BaSnF6 (space group R-3m, #166) by r2SCAN+SOC => atomic volume 15.1 Å3/atom
Al4O4I3Br (space group Cm, #8), in the unit cell of Sc4O4I3Br by r2SCAN+D3(BJ) => calculated Eg^dir 2.207 eV
IrPt2Zn (space group P4/mmm, #123) by DFT-HSE06 => lowest optical-branch frequency at the BZ center (negative for an imaginary mode) 105.5 cm^-1
La2FeAlO6 (space group I4/m, #87), -1.5% biaxial strain parallel to (001) by HLE17 (remark: not the ground state) => largest local magnetic moment (spin contribution) 4.009 Bohr magnetons
V6Al2C (space group Immm, #71) by DFT-r2SCAN => lowest optical-branch frequency at the BZ center (negative for an imaginary mode) 77.53 cm^-1
ZrW2AlC2 (space group P63/mmc, #194) by DFT-PBEsol => atomic volume 12.9 Å3/atom
Au2NiIn (space group I4/mmm) by DFT-PBEsol => lowest optical-branch frequency at the BZ center (negative for an imaginary mode) 69.98 cm^-1
Tl4GeBi2S (space group I-42m, #121) by SevenNet-l3i5 (machine-learned potential) => second-order elastic constant C44 7.65 GPa, ν_VRH 0.443, longitudinal sound speed in the polycrystalline material 2.375 km/s, polycrystalline transverse sound velocity 0.762 km/s, Debye temperature from elastic constants 77.70 K